* BeZn3O4 (I-42m), neutral zinc vacancy: r²SCAN vacancy-induced change in total magnetic moment 2 μ_B
* TbTeI (Pmmn): rev-vdW-DF2 (remark: 4f moments left out) magnetic moment 0.00 μB per atom
* InMg3N (Pm-3m): r²SCAN magnetic moment 0.00 μB per atom
* SrGeSe2 (Pmc2_1): r²SCAN computed band gap E_g 0.97 eV
* (100) half-Heusler BiPdY surface: r²SCAN r2SCAN E_ads(H2S, molecular) -0.73 eV
* (112) InRhMg3 surface (Cmcm): r²SCAN E_surf 1.09 J m⁻²
* Ag2SnSe3 (Cmc21): r²SCAN magnetic moment 0.00 μB per atom
* (010) SnCdAg2SeS3 surface (Pc): r²SCAN valence band maximum below the vacuum level 5.99 eV